Compound, Symmetry, System, Theory, Volume [Å³ per atom]
Br₂IK, R-3m, -, DFT-HSE06, 38.3
AlCo₂Ge₂, P-3m1, -2% (0001) biaxial strain, DFT-r2SCAN, 12.9
Ag₃Ca₂, P-3m1, -, WC, 25.2
CdLiNaO₂, P3m1, -, DFT-r2SCAN, 12.4
As₂Cu₂K₃Na, Pm, -, optB88-vdW, 26.3
InSe₃, P1, -, rVV10, 29.8
CaInLa₂S, P4/mmm, -, HISS, 32.4
InN₃W, R3c, -, DFT-r2SCAN, 12.1
V4Co4Si3Ge, P-43m, -, DFT-PBEsol, 13.0
AlIr₂SiSr₂, P4mm, -4.5% (001) biaxial strain, DFT-PBEsol, 22.6
In₂MgOY, P4/mmm, -, DFT-HSE06, 22.1
SrAgZn2Al, Imm2, -, DFT-r2SCAN, 21.1